Computed values

ordered In0.25Ga0.75Te (space group P6_3mc) was studied in r2SCAN with spin–orbit coupling, where its valence-band spin splitting equals 0.00 meV, its conduction band spin-splitting energy equals 0.00 meV and its spin-splitting strength α in the conduction band equals 0.21 eV Å.
intermetallic Y8RuAl3 (space group P6_3mc) was studied in DFT (r2SCAN), where its mean Bader basin volume V_Bader of Y equals 19.6 Å³, its mean Bader basin volume V_Bader of Ru equals 39.4 Å³ and its mean Bader basin volume V_Bader of Al equals 40.3 Å³.
intermetallic TiCoPdSn (space group I-4m2) was studied in DFT (r2SCAN), where its magnitude of the Co quadrupole coupling constant equals 13.2 MHz, its highest ν_NQR(Co) equals 2.84 MHz, its EFG tensor eigenvalue Vzz for Pd equals 1.11 ×10²¹ V/m², its Pd-site field-gradient asymmetry parameter equals 0.00, its magnitude of the Pd quadrupole coupling constant equals 17.7 MHz and its highest ν_NQR(Pd) equals 5.31 MHz.
Within r2SCAN+rVV10, ThK2GeTe4 (space group P2/m) is found to have a hole eff. mass (b direction) of 0.82 m₀, a hole effective mass mh* at 2° from [100] of 0.98 m₀ and a valence-band hole effective mass at an angle of 2° to the reciprocal axis c* of 11 m₀.
CmZnAl3 (space group I4mm) was studied in DFT (r2SCAN), where its Fermi-level density of states equals 0.35 per eV per atom.
Within DFT (r2SCAN), the lanthanum palladium aluminum silicide LaPd2Al4Si (space group P4/nmm) is found to have a formation enthalpy of -0.79 eV per atom.
C20H10Br2N2 (space group C2/c) was studied in r2SCAN+rVV10, where its electron effective mass equals 3.30 m₀.
Within DFT (r2SCAN), the lanthanum platinum aluminum germanide La2Pt6AlGe (space group C2/m) is found to have a magnitude of the Al quadrupole coupling constant of 12.9 MHz, a highest ν_NQR(Al) of 3.83 MHz, an EFG tensor eigenvalue Vzz for Ge of -8.54 ×10²¹ V/m², a Ge-site field-gradient asymmetry parameter of 0.09, a magnitude of the Ge quadrupole coupling constant of 40.5 MHz and a highest ν_NQR(Ge) of 6.74 MHz.